{"formula": "4H-SiC (P63mc) with Bi on 0.781% of the C sites (3.8×10²⁰ cm⁻³)", "case": "periodic array of neutral dopants, site beside 4 Si (hexagonal), at the undoped r2SCAN lattice, a competing form, moved to the site beside 4 Si (quasi-cubic), site symmetry 3m", "xc": "r²SCAN", "remark": "not checked against measurements", "energy referenced to the most stable defect geometry with local symmetry 3m [eV]": 0.03, "mean Bi nearest-neighbour bond length [Å]": 2.356, "smallest first-neighbour distance around bismuth [Å]": 2.356, "longest first-neighbour distance around the bismuth atom [Å]": 2.357, "magnitude of the Bi off-centring from the lattice site [Å]": 0.05, "mag. moment/dopant [Bohr magnetons]": 0.24}